PBEsol on HSE06 geometries gives the Si-O pair (SiB–ON) in c-BN (charge +1, spin 1/2, about Cs symmetry, nucleus: B with 4 N at 1.53 to 1.57 Å, 2.51 Å from the atom with the most spin, mean of 2 alike) (remark: this charge is never the stable one) an isotropic ¹¹B hyperfine coupling a of 9.47 MHz, an axial ¹¹B hyperfine coupling b (A∥ = a + 2b) of 0.79 MHz, a quadrupole coupling eQVzz/h of ¹¹B of 0.47 MHz and a net spin on the atom (in its Voronoi cell) of 0.018 electrons. HSE06 predicts that B on Si's site next to C on Si's site in 3C-SiC (space group F-43m) (3C polytype, charge 0, spin 1/2, about Cs symmetry, nucleus: B with 3 C at 1.64 Å, part of the defect, 2.61 Å from the atom with the most spin) (remark: in a test radical the isotropic part was over 25% off the all-electron value) has an isotropic ¹¹B hyperfine coupling a of 1.06 MHz and an axial ¹¹B hyperfine coupling b (A∥ = a + 2b) of 1.79 MHz. r2SCAN on HSE06 geometries gives B on Ga's site next to Mg on Ga's site in wurtzite GaN (space group P63mc) (charge 0, spin 1/2, about C1 symmetry, nucleus: B with 3 N at 1.48 to 1.55 Å, part of the defect, 2.79 Å from the atom with the most spin) (remark: in a test radical the isotropic part was over 25% off the all-electron value) an isotropic ¹¹B hyperfine coupling a of -0.95 MHz and an axial ¹¹B hyperfine coupling b (A∥ = a + 2b) of 0.48 MHz.